Simulation summary

r2SCAN+rVV10 gives a 4-layer stack of H-MoTe2 in AbA BaB AcA CaC stacking (sites lettered from the bottom, anions in capitals) a vertical distance between the adjacent surface atomic planes of layers 1 and 2, counted from the bottom of 3.529 Å, a vertical distance between the adjacent surface atomic planes of layers 2 and 3, counted from the bottom of 3.567 Å and a vertical distance between the adjacent surface atomic planes of layers 3 and 4, counted from the bottom of 3.528 Å.

rev-vdW-DF2 gives a 5-layer stack of BN in Ab Ba Ac Ba Ab stacking (sites lettered from the bottom, anions in capitals) (remark: not checked against measurements) a vertical distance between the adjacent surface atomic planes of layers 1 and 2, counted from the bottom of 3.285 Å, a vertical distance between the adjacent surface atomic planes of layers 2 and 3, counted from the bottom of 3.258 Å, a vertical distance between the adjacent surface atomic planes of layers 3 and 4, counted from the bottom of 3.258 Å and a vertical distance between the adjacent surface atomic planes of layers 4 and 5, counted from the bottom of 3.285 Å.